r2SCAN+rVV10 run on PtN2 (space group Pa-3) finished: calculated electronic band gap = 1.7 eV
r2SCAN+U run on scheelite SrWO4 (space group I41/a), neutral O vacancy, O-rich finished: defect formation energy = 5.5 eV
r2SCAN run on Co6Pt18BP3 (space group Pmmm) finished: formation energy = -0.2 eV atom⁻¹
HSE06 run on LaAl3C3 (space group P63mc) finished: calculated smallest direct gap = 0.81 eV, calculated E_g (with SOC) = 0.47 eV
HSE06 run on YCuOTe (space group P4/nmm) finished: magnetic moment = 0.0 Bohr magnetons per atom
r2SCAN+rVV10 run on Na3ScGe2Se6 (space group P-31c) finished: shear modulus μ = 21 GPa, Young's modulus E = 52 GPa
r2SCAN+rVV10 run on Ba2PdGeO6 (space group Fm-3m), neutral O vacancy defect, O-rich conditions finished: defect formation energy = 0.9 eV
r2SCAN run on C1b MnNiSb finished: mass density = 7.65 g/cm3, decomposition energy (negative if stable) = -120 meV per atom, cohesive energy = 3.86 eV atom⁻¹, DOS(E_F) = 0.29 per eV per atom; vs measured: density = 7530 kg/m³, or 7.53 g/cm³ (C1_b half-Heusler)
r2SCAN run on Tc3C (space group P-6m2), slab: large (remark: −1.84 eV on another face) finished: adsorption energy E_ads of N at the r2SCAN level = -2.08 eV
HSE06 run on SrNiO2 (space group Pnma) finished: calculated electronic band gap = 3.8 eV
HSE06 run on Tl2Ti2O7 (space group Fd-3m) finished: calculated electronic band gap = 0.6 eV
HSE06 with spin-orbit coupling where it matters, at 300 K run on MgAl4O7 (space group C2/c), carriers: electrons finished: electron density-of-states effective mass (HSE06) = 0.41 m_e
r2SCAN run on Na2MgO2 (space group Immm), interstitial He finished: He–host binding energy for a single guest atom = -0.32 eV, relaxation volume of one He interstitial = 2.1 Å^3, M_tot(host cell + one He atom) − M_tot(host cell) = 0.00 Bohr magnetons
r2SCAN run on Sc2CuC2 (space group I4/mmm) finished: formation energy = -0.3 eV atom⁻¹
HSE06 run on Li6Cu4Zn4BeSi5S20 (space group I-4) finished: calculated electronic band gap = 3.6 eV
r2SCAN run on Li2PbSiO4 (space group I-42m) finished: hole self-trapping energy = 0.34 eV, ε_STH − ε_VBM = 1.48 eV
r2SCAN run on AcAsS (space group C2/m) finished: bulk modulus B_0 = 67 GPa
r2SCAN run on langasite-type La3Zn3Ge2SbO14 finished: mass density = 5.83 g/cm3, decomposition energy (negative if stable) = 3 meV per atom, cohesive energy = 5.32 eV atom⁻¹
r2SCAN+rVV10 run on LiMnO4 (space group Cmcm), (112) surface finished: semilocal ionization energy = 8.34 eV, E_vac − E_CBM (semilocal DFT) = 6.71 eV
r2SCAN run on Mg12TeS11 (space group Pmmm) finished: magnetic moment = 0.0 Bohr magnetons per atom
r2SCAN run on Al8CON6 (space group Pmn21), (110) surface finished: semilocal ionization energy = 5.66 eV, E_vac − E_CBM (semilocal DFT) = 1.38 eV
r2SCAN run on Co5SiB2 (space group I4/mcm) finished: mass density = 7.74 g/cm3, decomposition energy (negative if stable) = 17 meV per atom, cohesive energy = 5.34 eV atom⁻¹, DOS(E_F) = 0.35 per eV per atom
r2SCAN+U+rVV10 run on WMoO6 (space group P21), (001) surface finished: surface energy = 0.5 J m⁻²
r2SCAN run on Nb3As2S2 (space group P63/mmc) finished: shear modulus μ = 36 GPa, Young's modulus E = 90 GPa